DFT results

DFT-r2SCAN predicts that the Zn4HgSeTe4(010) surface [No. 8] (6.4 Å slab) has an electron affinity (EA) of 3.55 eV.
TM predicts that a 2D form of InSbSe3 (remark: doubtful) has an electron affinity (EA) of 4.53 eV.
DFT-HSE06 predicts that the CoTiGe(100) surface [No. 62] (6.1 Å slab) (remark: doubtful) has an electron affinity (EA) of 3.12 eV.
r²SCAN+rVV10 predicts that the NiZr2S4(010) surface [No. 8] (5.5 Å slab) has an electron affinity (EA) of 4.43 eV.
rVV10 gives the ZnKP(11-20) surface [No. 194] (6.1 Å slab) an electron affinity (EA) of 3.28 eV.
DFT (LDA) gives the GaIn4As3Sb2(11-20) surface [No. 160] (8.7 Å slab) an electron affinity (EA) of 4.17 eV.
DFT-PBEsol predicts that the (010) surface of Cs2PdS2 [Immm] (18.4 Å film) has an electron affinity (EA) of 3.12 eV.
MGGAC gives a (100)-cut slab of NiSiSe (thickness ≈ 8 Å, Te substituted for the outermost Se) an electron affinity (EA) of 4.73 eV.
HISS predicts that the SnHgK2Se4(001) surface [No. 121] (10.4 Å slab) has an electron affinity (EA) of 5.35 eV.
r²SCAN+rVV10 predicts that a 2D form of GaIn7Se8 [No. 160] (1-layer-thick film) (remark: doubtful) has an electron affinity (EA) of 4.23 eV.
GAM predicts that the (010) surface of HgZnS2 [Cm] (3.9 Å film) has an electron affinity (EA) of 3.84 eV.
DFT-PBEsol predicts that the InFrO2(110) surface [No. 122] (6.7 Å slab) has an electron affinity (EA) of 3.17 eV.
sX-LDA predicts that the Au2Sr2PAs(11-20) surface [No. 187] (4.4 Å slab) has an electron affinity (EA) of 2.99 eV.
HSE06+D3 gives a 2D form of ZnTeMoO6 [No. 18] (number of layers: 2) an electron affinity (EA) of 4.48 eV.
DFT-r2SCAN predicts that the (100) surface of MgPbS2 [C2/m] (5.6 Å film) has an electron affinity (EA) of 2.74 eV.
DFT-HSE06 gives the zinc tungsten oxide(010) surface [No. 14] (4.7 Å slab) an electron affinity (EA) of 3.69 eV.
AM05 gives the (101) surface of Ge2Si [I41/amd] (3.9 Å film, hydrogen-capped) an electron affinity (EA) of 2.71 eV.
HLE17 predicts that the ZnHgSSe(110) surface [No. 17] (8.1 Å slab) has an electron affinity (EA) of 5.25 eV.
TASK predicts that the (001) surface of SrSeO4 [Cmcm] (11.3 Å film) has an electron affinity (EA) of 1.66 eV.
HSE12s gives the AlB2PAs2(100) surface [No. 44] (7.0 Å slab) an electron affinity (EA) of 4.69 eV.
DFT-PBEsol gives the Zn2CdSe3(010) surface [No. 9] (12.3 Å slab) an electron affinity (EA) of 4.18 eV.
rVV10 gives a 2D form of Y2CI2 [No. 164] (number of layers: 2) an electron affinity (EA) of 4.71 eV.
r²SCAN+D3(BJ)-ATM predicts that the (110) surface of YAlO3 [Pmc21] (11.8 Å film) has an electron affinity (EA) of 1.96 eV.
rev-vdW-DF2 predicts that the (11-20) surface of SnHgS2 [P-3m1] (9.1 Å film) has an electron affinity (EA) of 4.96 eV.
vdW-DF-cx predicts that a sheet of WSTe has an electron affinity (EA) of 3.72 eV.
HSE12s gives the Ca5S4Se(110) surface [No. 12] (7.6 Å slab) an electron affinity (EA) of 2.26 eV.
mBEEF predicts that the Zn4HgS4Se(100) surface [No. 44] (7.8 Å slab) has an electron affinity (EA) of 4.20 eV.
LAK gives the GeSi3(110) surface [No. 122] (slab thickness 15.5 Å, H-passivated) an electron affinity (EA) of 3.33 eV.
DFT-r2SCAN gives the TiInTlF6(010) surface [No. 8] (6.0 Å slab) an electron affinity (EA) of 3.42 eV.
HSE06+D3 gives a sheet of Hf2SnSe5Te [Cm] (1 layer) (remark: doubtful) an electron affinity (EA) of 5.31 eV.
HSEsol gives the (001) surface of Sr5Se4Te [I4/m] (9.4 Å film) an electron affinity (EA) of 2.07 eV.
AM05 predicts that the (001) surface of GaS [Pnnm] (10.9 Å film) has an electron affinity (EA) of 3.90 eV.